Task: estimate the r2SCAN+rVV10 result for In4As2Se3 [Imm2].
Answer: heat of formation -0.5 eV atom⁻¹